First-principles data

| compound | case | functional | substitution energy E_sub [eV] |
|---|---|---|---|
| tetradymite-type Bi₂Te₂Se | I_Te, substituted fraction x = 1/14 | r2SCAN+D3(BJ) | 0.09 |